Task: estimate the HSE06 result for a neutral Ni-site vacancy (next to 4 Co, 5 Ge and 4 Ni) in CoNiGe [Pmc21, #26] (simulation box of 24 atoms).
Answer: density of states within about 0.4 eV of the Fermi level 0.378 states/eV per atom

Task: estimate the HSE12s result for a neutral Pd-site vacancy (site 1 of 3) in RuPd5GeSi2 [Amm2, #38] (simulation box of 36 atoms).
Answer: density of states within about 0.4 eV of the Fermi level 0.338 states/eV per atom

Task: estimate the r²SCAN+SOC result for C-site Se (site 2 of 5) in Zr2Ta2MoC5 [Imm2, #44] (1/15 substitution).
Answer: density of states within about 0.4 eV of the Fermi level 0.329 states/eV per atom

Task: estimate the r²SCAN+rVV10 result for neutral antisite Al on the Mn sublattice in MnAu2Al [P63/mmc, #194] (simulation box of 32 atoms).
Answer: density of states within about 0.4 eV of the Fermi level 0.256 states/eV per atom, spin polarisation near the Fermi level -4.56 %, net spin moment of the cell 31.41 μB and largest spin moment on one atom 4.423 μB

Task: estimate the r²SCAN+rVV10 result for Ca2Pd3NiAs4 [P-4m2, #115].
Answer: density of states within about 0.4 eV of the Fermi level 0.484 states/eV per atom

Task: estimate the PBEsol result for a neutral O interstitial in W2Pt3Pd [Pmm2, #25] (simulation box of 36 atoms).
Answer: density of states within about 0.4 eV of the Fermi level 0.515 states/eV per atom

Task: estimate the r²SCAN-L result for a neutral C vacancy (next to 6 Ta) in V2HfTa2C5 [R3m] (40-atom cell).
Answer: density of states within about 0.4 eV of the Fermi level 0.398 states/eV per atom

Q: What does HSE06 give for neutral interstitial Sn in Ba2ScSnO6 [Fm-3m, #225] (simulation box of 30 atoms)?
A: The density of states within about 0.4 eV of the Fermi level is 0.051 states/eV per atom.

Task: estimate the r2SCAN result for Si substituting for Ge (site 2 of 5) in Sn2Ge5 [P-1] (1 in 20).
Answer: density of states within about 0.4 eV of the Fermi level 0.055 states/eV per atom

Task: estimate the r²SCAN+D3(BJ) result for neutral antisite Se on the Mo sublattice in NbMoS2Se2 [P-6m2, #187] (simulation box of 24 atoms).
Answer: density of states within about 0.4 eV of the Fermi level 0.521 states/eV per atom

Q: What does WC give for In substituting for Zn (8-fold site) in CaCu2Zn9 [P6/mmm] (1 in 27)?
A: The density of states within about 0.4 eV of the Fermi level is 0.250 states/eV per atom.

Q: What does BLYP give for Co-site Ni in Y5Co2Pt [Fmmm, #69] (1/8 substitution)?
A: The density of states within about 0.4 eV of the Fermi level is 0.957 states/eV per atom.